Computed values

Within DFT (r2SCAN), Ba11Sr4AgO16(310) surface (I4/mmm, tetragonal) is found to have a surface energy per unit area of 0.5 J m⁻². The (211) surface of Zr6Ni16Si7 (Fm-3m) (no spin) was studied in DFT (r2SCAN), where its surface energy per unit area equals 2.5 J m⁻². Zr6RuBi2(11-21) surface (P-62m, hexagonal) was studied in DFT (r2SCAN), where its surface energy per unit area equals 1.4 J m⁻². Within DFT-PBEsol, Ti3B2(001) surface (P4/mbm, tetragonal) is found to have a surface energy per unit area of 2.8 J m⁻².